Simulation summary

crystal  theory  electron barrier [eV]
interface between Cu(001) and Nb₂O₅(111)  r2SCAN+rVV10 with HSE06 band edges  0.47